DFT results

Task: estimate the PBEsol result for Co5Ni [P-62m, No. 189].
Answer: bulk modulus B 244 GPa

Q: What does r²SCAN+D3(BJ) give for ordered Zr0.6Ti0.4S2 [C2/m, No. 12]?
A: The bulk modulus B is 39 GPa.

Task: estimate the r²SCAN result for La2Cd3Ga2 [C2/m, No. 12].
Answer: bulk modulus B 60 GPa

Q: What does SevenNet-0 (machine-learned potential) give for V2WRh [P4/mmm, No. 123]?
A: The bulk modulus B is 220 GPa.

Task: estimate the PET-OMat-S (machine-learned potential) result for Pt5Zn2Al [Pbam].
Answer: bulk modulus B 189 GPa

Task: estimate the PBEsol result for PdNiSn2 [P-3m1, No. 164].
Answer: bulk modulus B 125 GPa

Q: What does PET-OMat-S (machine-learned potential) give for CoRh3Cu4Al8 [Imm2, No. 44]?
A: The bulk modulus B is 148 GPa.

Q: What does PBEsol give for CoPt [I41/amd, No. 141]?
A: The bulk modulus B is 252 GPa.

Task: estimate the PBEsol result for NbWMo2C2 [P21, No. 4].
Answer: bulk modulus B 311 GPa

Task: estimate the r²SCAN result for K2Ge2F4ICl [Pm].
Answer: bulk modulus B 9 GPa

Q: What does rVV10 give for Li2SeI6 [R-3, No. 148]?
A: The bulk modulus B is 19 GPa.

Q: What does PBEsol give for SrPd2As2P2 [Immm]?
A: The bulk modulus B is 90 GPa.